Calculated properties

At the PET-OMat-S (machine-learned potential) level, carbon diselenide (CSe$_2$) (P4$_2$/mnm) (remark: doubtful: it includes the strain energy of another functional's geometry) shows an E$_f$ of 0.7 eV atom⁻¹. At the r²SCAN+D3(BJ) level, LiAsO2 (P4/nmm) shows an E$_f$ of -1.5 eV atom⁻¹. According to LDA, Pt$_7$CoSi$_2$ (I4/mmm) (remark: doubtful: it includes the strain energy of another functional's geometry) has an E$_f$ of -0.4 eV atom⁻¹. At the PET-OMat-S (machine-learned potential) level, Ni$_2$CoPt$_2$Fe$_2$ (C2/m) shows an E$_f$ of -0.1 eV atom⁻¹. At the LDA level, Cu3BiS4 (P-43m) (remark: doubtful: it includes the strain energy of another functional's geometry) shows an E$_f$ of -0.3 eV atom⁻¹. At the PBEsol level, Zn2AlNO2 (Cmc21) shows an E$_f$ of -1.6 eV atom⁻¹. At the OFR2 level, AgTiLaN (Cmcm) (remark: doubtful: it includes the strain energy of another functional's geometry) shows an E$_f$ of -1.0 eV atom⁻¹. At the r2SCAN level, Sc3Mn2PtGe3 (Amm2) (spins ferromagnetic) shows an E$_f$ of -0.9 eV atom⁻¹. At the vdW-DF-cx level, Sc$_6$Si$_2$BC (C2/m) (remark: doubtful: it includes the strain energy of another functional's geometry) shows an E$_f$ of -0.6 eV atom⁻¹. According to vdW-DF-C09, Cu$_5$La (F$\bar{4}$3m) has an E$_f$ of -0.1 eV atom⁻¹. As measured, Cu5La (P6/mmm) has a formation enthalpy of -75.7 kJ/mol (298 K). According to optPBE-vdW, LaRuSbO6 (P312) has an E$_f$ of -2.1 eV atom⁻¹. According to PBEsol, Al$_4$CuLaGe$_2$ (R$\bar{3}$m) has an E$_f$ of -0.4 eV atom⁻¹. At the SevenNet-0 (machine-learned potential) level, AgCuNi$_{12}$Pd$_2$ (Cmmm) shows an E$_f$ of 0.1 eV atom⁻¹. At the PBEsol level, HT-PtTiGe (Pnma) shows an E$_f$ of -0.9 eV atom⁻¹. At the PET-OMat-S (machine-learned potential) level, LiTiRhSn (F-43m) shows an E$_f$ of -0.7 eV atom⁻¹. At the PBEsol level, Ga$_2$NiRh$_2$MnTi$_2$ (P$\bar{4}$m2) shows an E$_f$ of -0.7 eV atom⁻¹.